Compound & Symmetry & Theory & Result \\
\hline
ScHfIn & I4mm & r²SCAN & ε2^inter(0.5 eV) 22; ε2^inter(0.75 eV) 31; ε2^inter(1 eV) 27; ε2^inter(1.25 eV) 23; ε2^inter(1.5 eV) 22; ε2^inter(2 eV) 20 \\
MnPd6Ge & P4/mmm & r²SCAN & ε2^inter(3 eV) 15; ε2^inter(5 eV) 6.6 \\
TbRuAsO & P4/nmm & r²SCAN & ε2^inter(0.5 eV) 3.8; ε2^inter(0.75 eV) 4.8; ε2^inter(1 eV) 4.7; ε2^inter(1.25 eV) 4.8; ε2^inter(1.5 eV) 4.3; ε2^inter(2 eV) 14 \\
LaPd5P & P4/mmm & r²SCAN & ε2^inter(0.5 eV) 38; ε2^inter(0.75 eV) 21; ε2^inter(1 eV) 20; ε2^inter(1.25 eV) 22; ε2^inter(1.5 eV) 20; ε2^inter(2 eV) 21 \\
RuGe & Pnma & r²SCAN & ε2^inter(0.5 eV) 22; ε2^inter(0.75 eV) 16; ε2^inter(1 eV) 19; ε2^inter(1.25 eV) 22; ε2^inter(1.5 eV) 21; ε2^inter(2 eV) 19 \\
Ca5CuAg2 & Pbam & r²SCAN & ε2^inter(0.5 eV) 67; ε2^inter(0.75 eV) 44; ε2^inter(1 eV) 33; ε2^inter(1.25 eV) 25; ε2^inter(1.5 eV) 17; ε2^inter(2 eV) 7.0 \\
BaAuAs & P63/mmc & r²SCAN+rVV10 & ε2^inter(3 eV) 9.1; ε2^inter(5 eV) 7.7 \\
β-LuAlB4 & - & r²SCAN & ε2^inter(3 eV) 10; ε2^inter(5 eV) 10 \\
Sc4Pt2Zn5 & P2/m & r²SCAN & ε2^inter(0.5 eV) 127; ε2^inter(0.75 eV) 64; ε2^inter(1 eV) 37; ε2^inter(1.25 eV) 28; ε2^inter(1.5 eV) 21; ε2^inter(2 eV) 12 \\
Ca2YZn2 & P4/mbm & r²SCAN & ε2^inter(3 eV) 4.0; ε2^inter(5 eV) 3.8 \\
Mg5Zn2Sn & I4/mcm & r²SCAN & ε2^inter(0.5 eV) 106; ε2^inter(0.75 eV) 83; ε2^inter(1 eV) 74; ε2^inter(1.25 eV) 41; ε2^inter(1.5 eV) 32; ε2^inter(2 eV) 21 \\
YSc3Hf2N6 & C2/m & r²SCAN & ε2^inter(3 eV) 1.9; ε2^inter(5 eV) 5.2 \\
Au2SbSe & Cm & r²SCAN & ε2^inter(3 eV) 15; ε2^inter(5 eV) 7.6 \\
CaPd2Sb2 & P4/nmm & r²SCAN & ε2^inter(3 eV) 9.1; ε2^inter(5 eV) 7.4 \\
TiCuGeSi & P4/nmm & r²SCAN & ε2^inter(3 eV) 16; ε2^inter(5 eV) 13 \\
Sc2Pt4SnSi & Amm2 & r²SCAN & ε2^inter(3 eV) 15; ε2^inter(5 eV) 11 \\